{"formula": "HfNb2WN2", "sg": "P4mm", "case": "neutral W-on-Hf antisite, 24-atom cell", "xc": "r2SCAN", "electronic DOS in a window of about ±0.4 eV centered on the Fermi energy [states/eV per atom]": 0.508}
{"formula": "MnFe8Pt3", "sg": "No. 65", "case": "neutral iron-on-platinum antisite defect (next to 10 Fe and 2 Mn), 24-atom simulation cell", "xc": "r2SCAN", "remark": "not the ground state", "electronic DOS in a window of about ±0.4 eV centered on the Fermi energy [states/eV per atom]": 0.687, "spin polarization near E_F [%]": -65.98, "cell spin magnetic moment [μ_B]": 60.34, "maximum atom-resolved spin moment [μ_B]": 3.715}
{"formula": "ScPd6Sb", "sg": "P4/mmm", "xc": "PBEsol", "electronic DOS in a window of about ±0.4 eV centered on the Fermi energy [states/eV per atom]": 0.417}
{"formula": "V2CS2", "sg": "No. 164", "case": "neutral sulfur-on-carbon antisite defect, 35-atom simulation cell", "xc": "HSE06+D3(BJ)", "electronic DOS in a window of about ±0.4 eV centered on the Fermi energy [states/eV per atom]": 0.304}
{"formula": "Pd6Sn2Te", "sg": "No. 189", "case": "neutral palladium-on-tin antisite defect, 27-atom simulation cell", "xc": "PBEsol", "electronic DOS in a window of about ±0.4 eV centered on the Fermi energy [states/eV per atom]": 0.386}
{"formula": "TiPd3Zn2", "sg": "P4/mmm", "case": "neutral Ti vacancy, 24-atom cell", "xc": "r2SCAN", "electronic DOS in a window of about ±0.4 eV centered on the Fermi energy [states/eV per atom]": 0.469, "spin polarization near E_F [%]": 10.40, "cell spin magnetic moment [μ_B]": 2.009, "maximum atom-resolved spin moment [μ_B]": 0.642}
{"formula": "Rb3NiO2", "sg": "No. 92", "case": "neutral rubidium monovacancy (4-fold site), 24-atom simulation cell", "xc": "PBEsol", "electronic DOS in a window of about ±0.4 eV centered on the Fermi energy [states/eV per atom]": 0.484, "spin polarization near E_F [%]": -99.56, "cell spin magnetic moment [μ_B]": 5, "maximum atom-resolved spin moment [μ_B]": 0.930}
{"formula": "LaAu2GaSi", "sg": "P4/nmm", "case": "neutral Ga-on-La antisite, 40-atom cell", "xc": "PBEsol", "electronic DOS in a window of about ±0.4 eV centered on the Fermi energy [states/eV per atom]": 0.402}
{"formula": "Hf2VN3", "sg": "No. 164", "xc": "PBEsol", "remark": "doubtful", "electronic DOS in a window of about ±0.4 eV centered on the Fermi energy [states/eV per atom]": 0.535}
{"formula": "ZnV2O4", "sg": "No. 156", "xc": "r²SCAN+rVV10", "electronic DOS in a window of about ±0.4 eV centered on the Fermi energy [states/eV per atom]": 0.399, "spin polarization near E_F [%]": 99.88, "maximum atom-resolved spin moment [μ_B]": 1.919, "experiment": "ZnV2O4 (phase not stated): ordered moment = 0.8 μB (for V, 4.2 K)"}
{"formula": "Ag2MoBr6", "case": "neutral Mo-on-Ag antisite in a sheet, 36-atom cell", "xc": "PBEsol", "electronic DOS in a window of about ±0.4 eV centered on the Fermi energy [states/eV per atom]": 0.434, "spin polarization near E_F [%]": 89.73, "cell spin magnetic moment [μ_B]": 13, "maximum atom-resolved spin moment [μ_B]": 2.250}
{"formula": "PdAu3", "sg": "No. 25", "case": "neutral oxygen interstitial defect, 32-atom simulation cell", "xc": "r2SCAN", "electronic DOS in a window of about ±0.4 eV centered on the Fermi energy [states/eV per atom]": 0.368}
{"formula": "Bi2Te3-type indium(III) telluride", "case": "cadmium incorporated on the indium sublattice, site fraction 1/14", "xc": "r2SCAN", "electronic DOS in a window of about ±0.4 eV centered on the Fermi energy [states/eV per atom]": 0.325}
{"formula": "Pt3Cu", "sg": "Cmmm", "case": "neutral Pt-on-Cu antisite, 32-atom cell", "xc": "r2SCAN", "electronic DOS in a window of about ±0.4 eV centered on the Fermi energy [states/eV per atom]": 0.953}
{"formula": "HfZr4NbN6", "sg": "No. 156", "xc": "r²SCAN+SOC", "electronic DOS in a window of about ±0.4 eV centered on the Fermi energy [states/eV per atom]": 0.332}
{"formula": "La2Cr2C3", "sg": "C2/m", "case": "Cu substituting for Cr, 1 in 8", "xc": "HISS", "electronic DOS in a window of about ±0.4 eV centered on the Fermi energy [states/eV per atom]": 0.361}
{"formula": "HfPdZn2", "sg": "No. 216", "case": "neutral zinc monovacancy (next to 4 Pd and 4 Zn), 32-atom simulation cell", "xc": "MGGAC", "electronic DOS in a window of about ±0.4 eV centered on the Fermi energy [states/eV per atom]": 0.428}
{"formula": "majindeite (Mg2Mo3O8)", "xc": "r2SCAN", "remark": "doubtful: a label or description may not fit the structure that was computed", "electronic DOS in a window of about ±0.4 eV centered on the Fermi energy [states/eV per atom]": 0.038}
{"formula": "YRh2Sn", "sg": "No. 139", "case": "indium incorporated on the tin sublattice, site fraction 1/8", "xc": "OFR2", "electronic DOS in a window of about ±0.4 eV centered on the Fermi energy [states/eV per atom]": 0.436}
{"formula": "Ti4Al3", "sg": "No. 65", "case": "zinc incorporated on the aluminum sublattice, site fraction 1/12", "xc": "HSE12s", "electronic DOS in a window of about ±0.4 eV centered on the Fermi energy [states/eV per atom]": 0.495}
{"formula": "Au6Cu2Ga", "sg": "No. 12", "case": "neutral copper monovacancy, 36-atom simulation cell", "xc": "HSE06", "electronic DOS in a window of about ±0.4 eV centered on the Fermi energy [states/eV per atom]": 0.233}
{"formula": "FeRh2S4", "sg": "I41/amd", "xc": "r2SCAN", "electronic DOS in a window of about ±0.4 eV centered on the Fermi energy [states/eV per atom]": 0.605}
{"formula": "MnCo2CuN", "sg": "P2/m", "xc": "PBEsol", "electronic DOS in a window of about ±0.4 eV centered on the Fermi energy [states/eV per atom]": 0.948, "spin polarization near E_F [%]": -20.38, "maximum atom-resolved spin moment [μ_B]": 2.107}
{"formula": "titanium diselenide (TiSe2)", "sg": "No. 12", "case": "niobium incorporated on the titanium sublattice, site fraction 1/12", "xc": "GFN1-xTB (tight binding)", "electronic DOS in a window of about ±0.4 eV centered on the Fermi energy [states/eV per atom]": 1.628}